DFT results

1. C6O2F4 [P21/c]: r2SCAN+rVV10 E_f -0.8 eV atom⁻¹
2. niobium chromium silicide (Nb36CrSi23) [Pmm2, orthorhombic], (111) surface: r2SCAN specific surface energy 2.4 J/m2
3. Bi2ZrO5 [Pnma], interstitial S: r2SCAN, against HSE06's band edges donor level below the CBM 1.17 eV, acceptor CTL w.r.t. VBM 1.69 eV, deepest defect transition level, from the nearer of the VBM and CBM 1.17 eV
4. intermetallic YGa2 [P6/mmm, hexagonal]: r2SCAN+rVV10 elongation of the equilibrium crystal habit 1, Wulff shape flatness 1.07, weighted surface energy of the Wulff shape 1.35 J/m2, 5 nm particle formation energy -0.563 eV atom⁻¹, sphericity of the Wulff shape 0.92